Calculated properties

When the (100) surface plane of titanium niobium oxide (TiNbO4) (space group #65) (9.9 Å thin film) is calculated with optB86b-vdW+U, the DOS near E_F (about ±0.2 eV) is 0.333 states/eV per atom.
We ran PBEsol+U on the (0001) surface of corundum V2O3 (space group R-3c) (9.5 Å film) (remark: doubtful: the run may have ended in a false, metastable or unconverged electronic or spin state) and found that its DOS near E_F (about ±0.2 eV) is 0.428 states/eV per atom, its spin polarization near the Fermi level is 99.27 % and its max. atomic spin moment m_s is 1.932 μ_B.